At the PBEsol level, PdNiBr6 (space group R-3) (remark: not the ground state; doubtful) shows a formation energy from the elements of -0.38 eV per atom.

According to rSCAN, Al2NP (space group R3m) has a formation energy from the elements of -0.85 eV per atom.

At the rev-vdW-DF2 level, Pd10ZnHg (space group C2/m) (remark: doubtful: it includes the strain energy of another functional's geometry) shows a formation energy from the elements of -0.15 eV per atom.

At the MACE-MPA-0 (machine-learned potential) level, Mg2ScAl3O8 (space group Cm) shows a formation energy from the elements of -3.07 eV per atom.

According to r2SCAN, CrCu4In (space group F-43m) has a formation energy from the elements of 0.02 eV per atom.

According to r2SCAN, Li4RaSb2 (space group R-3m) has a formation energy from the elements of -0.89 eV per atom.

At the PET-OMat-S+D3(BJ) (machine-learned potential) level, ordered RhBiSe0.75S0.25 (space group R3) shows a formation energy from the elements of -0.43 eV per atom.

According to HSE06, Hf2ZrC2N (space group I4mm) (remark: doubtful: it includes the strain energy of another functional's geometry) has a formation energy from the elements of -1.35 eV per atom.